First-principles data

WZn$_2$Zr$_5$ (I4/mmm), biaxially strained by -3% in the (110) plane by r2SCAN => lattice constant a 4.940 Å, lattice constant c 12.73 Å, density 8.266 g/cm³, mean distance to the nearest neighbour 2.922 Å, shortest distance from Zn to its first shell of neighbours 2.911 Å, longest distance from Zn to its first shell of neighbours 3.635 Å
Ga$_2$In$_2$PSb$_3$ (P3m1), pressurized to 6 GPa by r2SCAN => lattice constant a 4.210 Å, lattice constant c 14.10 Å, density 5.873 g/cm³, mean distance to the nearest neighbour 2.572 Å, shortest distance from Ga to its first shell of neighbours 2.498 Å, longest distance from Ga to its first shell of neighbours 2.603 Å
Ge$_4$Si$_5$Sn (Imm2) by HSE06 => lattice constant a 3.981 Å, lattice constant b 3.986 Å, lattice constant c 28.24 Å, density 4.074 g/cm³, mean distance to the nearest neighbour 2.421 Å, shortest distance from Ge to its first shell of neighbours 2.415 Å
Hf$_2$OZr (Cc), biaxially strained by +1% in the (001) plane by r2SCAN => lattice constant a 9.781 Å, lattice constant b 5.667 Å, lattice constant c 6.055 Å, density 10.92 g/cm³, mean distance to the nearest neighbour 2.255 Å, shortest distance from O to its first shell of neighbours 2.243 Å